DFT (r2SCAN) gives Mn3Pt5 [Cmmm] a bulk modulus K of 200 GPa.
DFT (r2SCAN) gives orthorhombic Ni6TaZr [Pmma] a bulk modulus K of 215 GPa.
DFT (r2SCAN) predicts that AlIrO4 [Cmmm] has a bulk modulus K of 250 GPa.
DFT (r2SCAN) gives orthorhombic Ga5As3Te3 [Pmm2] a bulk modulus K of 49 GPa.
r2SCAN+rVV10 gives cubic calcium indate [Fd-3m] a bulk modulus K of 140 GPa.
DFT (r2SCAN) predicts that trigonal Cu2YP2 [P-3m1] has a bulk modulus K of 111 GPa.
DFT (r2SCAN) predicts that Mg6SnO8 [Fm-3m] has a bulk modulus K of 139 GPa.
DFT (r2SCAN) gives rhombohedral BiSm3O6 [R-3] a bulk modulus K of 136 GPa.
DFT (r2SCAN) predicts that orthorhombic Cu3KO4 [Cmmm] has a bulk modulus K of 61 GPa.
DFT (r2SCAN) gives monoclinic Nb6C5 [C2/m] a bulk modulus K of 248 GPa.
r2SCAN+U gives monoclinic V2CaCs2O7 [P21/c] a bulk modulus K of 34 GPa.
r2SCAN+U+rVV10 predicts that hexagonal delafossite copper scandium oxide has a bulk modulus K of 151 GPa.
DFT (r2SCAN) predicts that Ti2Ru [I4/mmm] has a bulk modulus K of 175 GPa.
r2SCAN+rVV10 gives hexagonal Os3W [P63/mmc] a bulk modulus K of 409 GPa.
DFT (LDA) gives tetragonal Hf4N5 [I4/m] a bulk modulus K of 245 GPa.
DFT (PBEsol) gives orthorhombic PtNbGe [Pnma] a bulk modulus K of 215 GPa.
DFT (r2SCAN) predicts that tetragonal PdTeI [P42/mmc] has a bulk modulus K of 30 GPa.
DFT (r2SCAN) gives monoclinic Ga2Cu2SeS3 [C2] a bulk modulus K of 81 GPa.
DFT (r2SCAN) predicts that tetragonal GaCuPd4P [P4/mmm] has a bulk modulus K of 174 GPa.
DFT (r2SCAN) gives cubic TaZr7C8 [Fm-3m] a bulk modulus K of 244 GPa.
r2SCAN+rVV10 predicts that YSbS3 [P21/c] has a bulk modulus K of 25 GPa.
DFT (r2SCAN) predicts that orthorhombic ZnBaGeS4 [I222] has a bulk modulus K of 34 GPa.
DFT (r2SCAN) gives tetragonal Cu6BaAs2 [P4/mmm] a bulk modulus K of 76 GPa.
DFT (r2SCAN) gives orthorhombic PbRh2Pr [Pmma] a bulk modulus K of 86 GPa.